At the r2SCAN-D4//ωB97X-D3(BJ) level, the GeFI + I⁻ channel of DEA to gaseous GeFI2 (remark: not checked against measurements) shows a thermochemical onset at 0 K of -1.95 eV.